First-principles data

Task: estimate the r2SCAN+rVV10 result for a 6-atom Co cluster on bare Si(100), with buckled dimers (p(2×2)) (lowest heaped or upright form) (remark: an atom lies within the surface; its magnetic state differs between methods).
Answer: total Hirshfeld spin moment of the cluster 4.7 μ_B and E_adh, frozen free-cluster reference (positive = bound) 17.52 eV